Computed values

α-cristobalite O$_2$Si, uniaxial [001] strain of -2%
functional: DFT (PBEsol)
average Poisson strain: -0.315 %

N$_3$Nb$_2$Zr$_2$ (I4/mmm), uniaxial [110] strain of +3.6%
functional: DFT (PBE)
average Poisson strain: -0.984 %

MoS$_2$Se$_2$W (P$\bar{6}$m2), uniaxial [1$\bar{1}$00] strain of +0.5%
functional: r²SCAN+D3(BJ)
average Poisson strain: -0.093 %

InAlSb2 (P-4m2), +1.6% uniaxial strain along [001]
functional: DFT (PBEsol)
average Poisson strain: -0.534 %

HfZr3WC5 (R3m), +1.5% uniaxial strain along [11-20]
functional: DFT (PBEsol)
average Poisson strain: -0.329 %

C$_2$HfW (R$\bar{3}$m), uniaxial [1$\bar{1}$00] strain of +1%
functional: DFT (PBE)
average Poisson strain: -0.232 %

C$_2$Cr$_2$TiW (P4mm), uniaxial [110] strain of -1.5%
functional: DFT (PBEsol)
average Poisson strain: 0.301 %

NbO$_6$Pb$_2$Ti (P4/mmm), uniaxial [110] strain of -4.5%
functional: DFT (PBEsol)
average Poisson strain: 1.600 %

Pb$_6$SeTe$_5$ (P$\bar{3}$m1), uniaxial [11$\bar{2}$0] strain of +1%
functional: DFT (r2SCAN)
average Poisson strain: -0.309 %

tetragonal MoO$_4$Sr, uniaxial [001] strain of +2%
functional: DFT (PBE)
average Poisson strain: -0.492 %

Ge3Si (P-3m1), -0.8% uniaxial strain along [0001]
functional: DFT (PBE)
average Poisson strain: 0.116 %

C14 Laves phase TiFe2 (P63/mmc), +1% uniaxial strain along [11-20]
functional: DFT (PBEsol)
average Poisson strain: -0.321 %

GeRu$_4$Si$_3$ (R3), uniaxial [0001] strain of +1.5%
functional: DFT (PBE)
average Poisson strain: -0.344 %

Al$_8$Co$_3$Ni$_4$Rh (P4/mmm), uniaxial [001] strain of +1.2%
functional: DFT (LDA)
average Poisson strain: -0.502 %

AlTi (P4/nmm), uniaxial [110] strain of +1%
functional: DFT (PBEsol)
average Poisson strain: -0.372 %

N$_2$WZr (P$\bar{6}$m2), uniaxial [0001] strain of +3%
functional: DFT (PBE)
average Poisson strain: -0.620 %